Calculated properties

rhombohedral O₉Se₄ (space group R-3) by rVV10 -> bulk modulus 38 GPa
rhombohedral AlCV₂ (space group R-3m) by PET-OMAD-S (machine-learned potential) -> bulk modulus 162 GPa; vs expt.: AlCV2 (MAX phase, P63/mmc): bulk modulus = 201 GPa
orthorhombic Al₅GaSb₆ (space group Pmm2) by r²SCAN -> bulk modulus 56 GPa
cubic AgAu₄Zr (space group F-43m) by EAM (force field) -> bulk modulus 136 GPa
orthorhombic Ge₃Pt₄SiTi₄ (space group Amm2) by PET-OMAD-S (machine-learned potential) -> bulk modulus 159 GPa
rhombohedral AlBaCaCu (space group R3m) by PET-OMat-S (machine-learned potential) -> bulk modulus 18 GPa
HgGa2Se2 (space group R-3m) by GGA-PBEsol -> bulk modulus 21 GPa
monoclinic Mg₂O₇V₂ (space group C2/m) by PET-MAD-S 1.6 (machine-learned potential) -> bulk modulus 108 GPa
cubic OPb₃Sn (space group Pm-3m) by LDA -> bulk modulus 68 GPa
monoclinic Mg₄PbSe₃Te₂ (space group Cm) by GGA-PBEsol -> bulk modulus 32 GPa
orthorhombic CuHfNbRu (space group Pmmm) by GGA-PBEsol -> bulk modulus 196 GPa
monoclinic CdMg₂S₂Se₂Zn (space group C2) by PET-OMAD-S (machine-learned potential) -> bulk modulus 56 GPa
orthorhombic B₂Fe₃Pt (space group Fmm2) by GGA-PBEsol -> bulk modulus 262 GPa
tetragonal BaIn₂O₄ (space group I4₁/amd) by GGA-PBEsol -> bulk modulus 117 GPa
hexagonal AlC₂InZr₄ (space group P-6m2) by GGA-PBEsol -> bulk modulus 130 GPa
rhombohedral B₂O₆SiSr (space group R-3) by GGA-PBEsol -> bulk modulus 138 GPa
cubic Au₄InLa (space group F-43m) by HSE -> bulk modulus 105 GPa
tetragonal GePd₄Si (space group P4mm) by GGA-PBEsol -> bulk modulus 179 GPa
TiTaNb2 (space group F-43m) by HSE -> bulk modulus 169 GPa
SrCa5Ge2O2 (space group I4/mmm) by MACE-MPA-0 (machine-learned potential) -> bulk modulus 64 GPa
hexagonal N₅Nb₄Ta (space group P-6m2) by PET-MAD-S 1.6 (machine-learned potential) -> bulk modulus 269 GPa
Li2SnSSe2 (space group Imm2) by PET-OMat-S (machine-learned potential) -> bulk modulus 29 GPa
monoclinic AlGeO₈Sc₃ (space group Cm) by GGA-PBEsol -> bulk modulus 138 GPa
monoclinic Cd₄N₆NbTa (space group C2) by HSE -> bulk modulus 123 GPa
rhombohedral Ca₂LaNbO₆ (space group R3) by MACE-MPA-0 (machine-learned potential) -> bulk modulus 110 GPa
rhombohedral BInNP (space group R3m) by GGA-PBEsol -> bulk modulus 136 GPa
rhombohedral Se₆Sn₂Zr (space group R-3) by rVV10 -> bulk modulus 34 GPa
AlPbO3 (space group P-31m) by MACE-MPA-0 (machine-learned potential) -> bulk modulus 29 GPa
triclinic S₅SnTeTi₂ (space group P1) by rVV10 -> bulk modulus 34 GPa
cubic HfMoZn₄ (space group F-43m) by SevenNet-0 (machine-learned potential) -> bulk modulus 139 GPa
cubic N₂PTl (space group Fd-3m) by GAM -> bulk modulus 178 GPa
La2Cl3I3 (space group P-6) by GGA-PBEsol -> bulk modulus 32 GPa